TASK gives an O dangling bond (backed by one Si) near the interface of SiO2 on Si(110) (5.8 Å into the amorphous SiO2 from interface 1) (remark: one site in one model; one charge is only metastable; the same calculation in HSE06 missed its lab check) a 0/-1 CTL with respect to the VBM of Si of -0.36 eV. TASK predicts that a Si_2O≡Si• defect near the interface of the Al-doped HfO2/SiO2/Si(001) stack (0.6 Å into the Si from interface 1, the upper (001) face of Si against SiO2) (remark: one site in one model; the same calculation in HSE06 failed its lab check) has a 0/-1 CTL with respect to the VBM of Si of 0.98 eV. HSE06 predicts that near-interfacial nitrogen vacancy in the Si2N2O/Si(001) system (4.6 Å into the amorphous Si2N2O from interface 2, at a site bonded to 3 Si) (remark: one site in one model; a metastable level; this method missed its lab check) has a 0/-1 CTL with respect to the VBM of Si of 0.83 eV, a depth of the (0/-1) transition level below the Si conduction band edge of 0.29 eV, an E(0/-1) − E_V, with E_V of amorphous Si2N2O of 2.45 eV and an energy from the 0/-1 transition level up to the amorphous Si2N2O CBM of 2.55 eV. HISS predicts that near-interfacial oxygen vacancy in the Si4O5N2/Si(001) system (2.7 Å into the amorphous Si4O5N2 from interface 2, at a site bonded to 2 Si) (remark: one site in one model; one charge is only metastable; the same calculation in HSE06 missed its lab check) has a +1/0 CTL with respect to the VBM of Si of -0.27 eV. r²SCAN predicts that a Si dangling bond with three Si back-bonds in the near-interface region of Si(001) covered by HfO2 (0.7 Å into the Si from interface 2, the lower (001) face of Si against HfO2) (remark: one site in one model; one charge is only metastable; the same calculation in HSE06 failed its lab check) has a +1/0 CTL with respect to the VBM of Si of -0.42 eV and a 0/-1 CTL with respect to the VBM of Si of -0.15 eV. HSE06 gives interstitial H in the Si3N4/Si(001) interface region (1.6 Å into the Si from interface 2, bonded to 2 Si at charge +1, bonded to 1 Si at charge -1) (remark: one site in one model; one charge is only metastable; this method missed its lab check) a +1/0 CTL with respect to the VBM of Si of 1.24 eV, a depth of the (+1/0) transition level below the Si conduction band edge of -0.12 eV, an E(+1/0) − E_V, with E_V of amorphous Si3N4 of 2.67 eV and an energy from the +1/0 transition level up to the amorphous Si3N4 CBM of 1.78 eV. HISS gives a near-interface O vacancy with incorporated H in the Al2O3/Si(001) stack (0.2 Å into the amorphous Al2O3 from interface 1, the upper (001) face of Si against Al2O3) (remark: one site in one model; its depth differs with its charge; the same calculation in HSE06 missed its lab check) a +1/-1 CTL with respect to the VBM of Si of 1.17 eV.